Simulation summary

Formula	Space group	System	Method	Remark	Result	measured
tetragonal Ca2 Li1 N1 Se1	P4/mmm, tetragonal	Ge incorporated on the N sublattice (Ge_N), 1 out of 8	PBEsol+D3(BJ)	doubtful	total spin moment per cell 0.333 Bohr magnetons; largest single-site spin moment (m_max) 0.138 Bohr magnetons	-
orthorhombic Al6 As5 Sb1	C222, orthorhombic	neutral Sb antisite on the Al site (Sb_Al) (next to 4 As), 24-atom supercell	LDA	-	calculated largest energy gap near the Fermi level 0.216 eV; calculated energy separation between the highest filled and lowest empty states 0.000 eV	-
monoclinic Ca1 F5 Zn1	C2/c, monoclinic	Al incorporated on the Zn sublattice (Al_Zn), 1 out of 4	PBEsol	-	density of states within about 0.4 eV of the Fermi energy 0.725 states/eV per atom	-
tetragonal Cr3 Mo2 N4 Ta3	P4mm, tetragonal	neutral Mo antisite on the Cr site (Mo_Cr) (14-fold site), 48-atom supercell	r2SCAN	-	largest atomic shift in the host crystal 0.070 angstrom	-
monoclinic Mg1 O4 Si1 Zn1	C2/m, monoclinic	Ge incorporated on the Si sublattice (Ge_Si), 1 out of 4	HSE06	-	calculated largest energy gap near the Fermi level 4.864 eV; calculated energy separation between the highest filled and lowest empty states 4.864 eV	-
hexagonal zirconium(II) oxide(10-10)	-	t_film = 7.6 Å	PBEsol	-	density of states within about 0.2 eV of the Fermi energy 0.591 states/eV per atom	-
rhombohedral Ag2 Cu4 Pt1(11-20)	R3m, rhombohedral	t_film = 5.4 Å	HSE06	-	workfunction 4.36 eV	-
trigonal Ag1 Al2 Co1	P-3m1, trigonal	-	r²SCAN-L	-	magnetic moment per atom 0.22 μB per atom	-
TiVC	I-42d	(110) surface, 9.7 Å film	v2-sregTM	doubtful: the cells may be in different spin or electronic states, so their differences needn't come from the stated change	density of states within about 0.2 eV of the Fermi energy 0.895 states/eV per atom	-
orthorhombic Ba2 Bi3 Pd4 Sr1	C222, orthorhombic	Pb incorporated on the Bi sublattice (Pb_Bi) (5-fold site), 1 out of 9	r²SCAN+rVV10	-	ΔE_sub 0.33 eV	-
orthorhombic SiSe2	Ibam	Pt substituting for Si, 1 in 12	HSE06+D3(BJ)	-	calculated largest energy gap near the Fermi level 1.527 eV; calculated energy separation between the highest filled and lowest empty states 1.527 eV	undoped SiSe2 (phase not stated): band gap = 2.4 eV
monoclinic ordered ZrS0.4Se1.6	C2/m, monoclinic	neutral Se vacancy defect (Vac_Se) (site 4 of 4), vs. pure elements, 30 atoms/cell	optB88-vdW	doubtful: it includes the strain energy of another functional's geometry	E_f 3.20 eV	-
Ni7Ge4	P-6m2	neutral Ge vacancy (10-fold site), 33-atom cell, Ni-rich	SevenNet-l3i5 (machine-learned potential)	-	E_f 0.31 eV	-
hexagonal Br2 H1 K1	P63/mmc, hexagonal	neutral Br vacancy defect (Vac_Br), 32-atom supercell	PBEsol	-	total spin moment per cell 1 Bohr magnetons	-
Mg1 O6 Sn4 Zn1	-	2D sheet	vdW-DF2	doubtful	E_vac − E_CBM 3.15 eV	-
orthorhombic In1 Pb1 Ru1	Imma, orthorhombic	-	r2SCAN	-	volume per atom 22.5 Å^3/atom	-